Within r2SCAN+rVV10 on r2SCAN geometries, the recoil ejection of Si(NH2) from the surface of Si(100)-(2×1), with one NH2 and one H on each dimer, and every NH2 on the same side of the row (entire Si(NH2) fragment knocked perpendicularly away from the surface, initially held by 3 Si–Si bonds with its Si atom 2.25 Å lower than the highest atom, lateral cell area 1.18 nm², 0 K) (remark: the same calculation in r2SCAN missed its lab check on differences between elements' cohesive energies) is found to have a neutral Si(NH2) removal energy at frozen geometry of 6.41 eV.